Simulation summary

Q: What does a mean-field microkinetic model on RPBE//rev-vdW-DF2 (worse than guessing on published processes) give for thermal ALD of Mo on Mo(110) from Mo(PhMe)2, then (CH3)2NNH2 (doses: 10 Pa for 2 s then 100 Pa for 10 s, with 5 s purges) (remark: this model missed its lab check; the model has no sink for the precursor's carbon, so any that stays limits growth; saturation is unsure, as dense layers rebuild the surface; no growth of Mo, with solid Mo2C favoured; that may be false, as this functional puts deposition too far uphill)?
A: The net GPC (Mo, 200 °C) is 0.00 atoms/nm², the net GPC (Mo, 300 °C) is 0.00 atoms/nm² and the net GPC (Mo, 400 °C) is 0.00 atoms/nm².

Task: estimate the a mean-field microkinetic model on rev-vdW-DF2 (worse than guessing on published processes) result for thermal atomic layer deposition of Mo₃Si from MoF₆ followed by SiH₃CH₃ on the Si-terminated Mo₃Si(110) surface (doses: 10 Pa for 2 s then 100 Pa for 10 s, with 5 s purges) (remark: this model missed its lab check; saturation is unsure, as dense layers rebuild the surface; no growth of Mo3Si, with solid C favoured; that may be false, as this functional puts deposition too far uphill; not yet steady).
Answer: net GPC (Mo, 100 °C) 0.039 atoms/nm², net GPC (Si, 100 °C) 0.025 atoms/nm², net GPC (Mo, 200 °C) 0.00 atoms/nm² and net GPC (Si, 200 °C) 0.041 atoms/nm²

Q: What does a mean-field microkinetic model on r2SCAN+rVV10//rev-vdW-DF2 (worse than guessing on published processes) give for thermal-mode ALD of MoSi₂, step 1 MoCl₅, step 2 Si₃H₈, on the Si-terminated tetragonal MoSi₂(112) growth surface (doses: 10 Pa for 2 s then 100 Pa for 10 s, with 5 s purges) (remark: this model missed its lab check; some by-products' volatility is assumed; saturation is unsure, as dense layers rebuild the surface; no growth of MoSi2, with solid MoCl3 favoured; that may be false, as this functional puts deposition too far uphill; not yet steady)?
A: The net GPC (Mo, 100 °C) is 0.00 atoms/nm² and the net GPC (Si, 100 °C) is -0.0067 atoms/nm².